CsMg4PAs2 (P4/mmm), at 3 GPa; DFT (LDA); lowest zone-centre optic mode frequency (negative when imaginary): 65.60 cm^-1
TiPdAu (I4mm), -1.5% biaxial strain in the (110) plane; hybrid DFT (HSE06); density of states within about 0.2 eV of the Fermi energy: 0.330 states/eV per atom; ⟨vF⟩: 5.334 10⁵ m/s; E_strained − E_unstrained: 8.597 meV atom⁻¹; average in-plane stress (tensile positive): -6.094 GPa
ordered AlP0.75As0.25 (R3m, no. 160), (0001) plane strained biaxially by -0.5%; hybrid DFT (HSE06); calculated lowest direct band-gap energy E_dir: 3.018 eV
ordered Mg0.2Zn0.8Te0.4Se0.6 (P1, no. 1); DFT-PBEsol; formation enthalpy: -0.6 eV per atom
CrBr2Cl (P1, no. 1); rVV10; bulk modulus B: 23 GPa
ZrNbCSi (P-3m1, no. 164); PET-MAD-S 1.6 (machine-learned potential) (remark: without LO-TO splitting); top zone-centre optical mode: 552 cm^-1
AgSb3 (P4/mmm, no. 123); HSEsol+SOC; density of states within about 0.2 eV of the Fermi energy: 0.328 states/eV per atom; ⟨vF⟩: 11.67 10⁵ m/s
CsTl2InCl6 (R3, no. 146); DFT (LDA); directional harmonic mean hole mass ⟨1/mh*⟩⁻¹: 2.011 mₑ; VRH shear modulus G: 2.82 GPa; VRH-averaged elastic modulus E: 7.92 GPa; elastic constant C11: 31.63 GPa; elastic constant C12: 27.33 GPa
CaMgHf2O6 (Imm2, no. 44); MACE-MPA-0 (machine-learned potential); formation enthalpy: -3.4 eV per atom
Ag2CuSiTe4 (I-42m, no. 121), +1% uniaxial deformation along [001]; DFT (r2SCAN); calculated band gap: 0.0 eV
Na5Al2 (R-3m, no. 166); DFT (r2SCAN); formation enthalpy: 0.1 eV per atom
Y3SnC (Pm-3m, no. 221); DFT-PBEsol; cell volume per atom: 23 Å^3/atom
VAl (R-3m); RPA@r2SCAN; formation enthalpy: -0.1 eV per atom
In2CrN3 (C2/m, no. 12); hybrid DFT (HSE06); largest atomic spin magnetic moment: 2.817 μ_B
TaRhCu2 (I4/mmm, no. 139); HLE17; calculated band gap: 0.0 eV
Rb2Na2TiSe4 (C222, no. 21); r2SCAN+D3(BJ)-ATM; calculated band gap: 2.2 eV
Ni4Cu3 (R3); SevenNet-0 (machine-learned potential); VRH shear modulus G: 58.21 GPa; VRH-averaged elastic modulus E: 158.1 GPa; elastic constant C11: 277.8 GPa; elastic constant C12: 145.6 GPa; elastic constant C13: 133.3 GPa; elastic constant C33: 294.1 GPa
Na3Ca3P2Sb (P-62m, no. 189); DFT (r2SCAN); electron effective mass: 0.27 mₑ
AgInSeTe (Cc, no. 9); DFT (r2SCAN); electron effective mass: 0.06 mₑ
Ga4PAs2Bi (Amm2); rev-vdW-DF2; formation enthalpy: -0.2 eV per atom
VCoSi (P-62m, no. 189); MACE-MPA-0 (machine-learned potential) (remark: without LO-TO splitting); top zone-centre optical mode: 438 cm^-1
Cd2HgZn3S6 (P3m1, no. 156); DFT (r2SCAN); formation enthalpy: -0.8 eV per atom
YAsO3 (R3m, no. 160), keeping the InAsO3 lattice; DFT (LDA); calculated lowest direct band-gap energy E_dir: 4.438 eV
Cs2SrSn2Se2S2 (C2/m, no. 12); DFT-PBEsol; aggregate shear-wave velocity VS: 1.296 km s⁻¹; Debye temperature ΘD from the average sound velocity: 135.9 K
Al3PSb2 (Pmm2, no. 25); DFT (r2SCAN); ρ_calc: 3.758 g/cm³; average nearest-neighbor distance ⟨dNN⟩: 2.511 Å; lattice parameter a: 4.198 Å; length of lattice vector b: 12.62 Å; c: 5.926 Å; mean distance between the aluminum site and the 4 closest atoms: 2.576 Å
Ag3HF2 (P-3m1, no. 164); DFT (LDA); density of states within about 0.2 eV of the Fermi energy: 0.098 states/eV per atom
HgSe (mercury selenide) (P3_221, no. 154), -1.5% uniaxial deformation along [1-100]; DFT (r2SCAN); E_strained − E_unstrained: 0.356 meV atom⁻¹; uniaxial stress (+ tensile, − compressive): -0.278 GPa
Al2Ir (C2/m); OFR2; density of states within about 0.2 eV of the Fermi energy: 0.375 states/eV per atom
zinc-blende boron phosphide (F-43m, no. 216); DD-PBE0; calculated band gap: 1.8 eV; vs observed: band gap = 2.1 eV
Cu2CdSnSeS3 (Cm, no. 8); MACE-MPA-0 (machine-learned potential); formation enthalpy: -0.4 eV per atom
Mo2NiB2 (molybdenum nickel boride) (Immm, no. 71); hybrid DFT (HSE06) (remark: doubtful: it includes the strain energy of another functional's geometry); formation enthalpy: -0.5 eV per atom
TaSiC2 (P6_3mc, no. 186); DFT-PBEsol; cell volume per atom: 12 Å^3/atom